| Formula | Space group | Theory | Incompressibility [GPa] |
|---|---|---|---|
| Cd4HgTe3Se2 | Imm2, #44 | PET-OMat-S+D3(BJ) (machine-learned potential) | 43 |